Simulation summary

- bixbyite In2O3 (space group Ia-3), Li on In's site, on the 24d site with 6 O neighbours at a mean 2.19 Å: r2SCAN meta-GGA (remark: this charge state isn't settled) net atomic charge of Li from Bader analysis, defect charge state +2 0.90 e, net atomic charge of Li from Bader analysis, defect charge state +1 0.91 e
- tetragonal O2Zr (space group P42/nmc), Li_{Zr} defect: r2SCAN meta-GGA net atomic charge of Li from Bader analysis, defect charge state +2 0.90 e, net atomic charge of Li from Bader analysis, defect charge state -1 0.91 e, net atomic charge of Li from Bader analysis, defect charge state -3 0.92 e
- 2H-S2W, Li_{i} defect: r²SCAN+rVV10 net atomic charge of Li from Bader analysis, defect charge state +1 0.89 e